Computed values

Calculations on PbS [Pnma] with HSE06+D3 yield a total magnetic moment per atom of 0.00 μB/atom. With r2SCAN, we obtain for Cu4Te5S [Pmmn] a total magnetic moment per atom of 0.00 μB/atom. With r2SCAN, we obtain for TaIr8 [I4/mmm] a total magnetic moment per atom of 0.00 μB/atom. Calculations on Sc2GeTe4 [C2/m] with r²SCAN+rVV10 yield a total magnetic moment per atom of 0.00 μB/atom. With HSE06, we obtain for Ag2WO4 [Pnnm] a total magnetic moment per atom of 0.00 μB/atom. Calculations on Sc2MoO6 [P42/mnm] with r²SCAN+U yield a total magnetic moment per atom of 0.00 μB/atom. Calculations on SrMgCu10 [Pmmm] with r2SCAN yield a total magnetic moment per atom of 0.00 μB/atom. Calculations on Ba2AgInO4 [P4/mbm] with r2SCAN yield a total magnetic moment per atom of 0.00 μB/atom. With r2SCAN, we obtain for Pd5CdP [P4/mmm] a total magnetic moment per atom of 0.00 μB/atom. With r2SCAN, we obtain for Sr2Mg2Zn15 [R-3m] a total magnetic moment per atom of 0.00 μB/atom. With r²SCANh, we obtain for Cd3PI3 [Pm] a total magnetic moment per atom of 0.00 μB/atom. With r²SCAN+rVV10, we obtain for Li2CuSn2 [I41/amd] a total magnetic moment per atom of 0.00 μB/atom.